DFT results

Compound	Symmetry	System	Method	Result
magnesium zinc oxide MgZnO2	P3m1, #156	biaxial ε∥ = -2%, (0001) plane	DFT-LDA	cell volume per atom 11.3 A^3/atom
CsVTe3	C2221	-	GGA-PBEsol	cell volume per atom 32.4 A^3/atom
Ca2ScTaO6	P4/mmm	-	GGA-PBEsol	G_VRH 91.66 GPa; isotropic Young's modulus in the Voigt–Reuss–Hill (VRH) scheme 232.6 GPa; c11 275.1 GPa; c12 141.2 GPa; c13 76.90 GPa
LuMo5	P4/mmm	-	PET-OMAD-S (machine-learned potential)	cell volume per atom 16.6 A^3/atom